DFT results

| crystal | symmetry | case | functional | ionization energy [eV] |
|---|---|---|---|---|
| ZnMnS2 | P3m1 | (11-20) slab, ZnMnS2-terminated, with ZnMnS2 beneath, from the bulk band edges | r²SCAN | 5.92 |
| Sr2Cu2S3 | C2/m | (20-1) slab, Cu-terminated, with S beneath, from the bulk band edges | r²SCAN | 4.33 |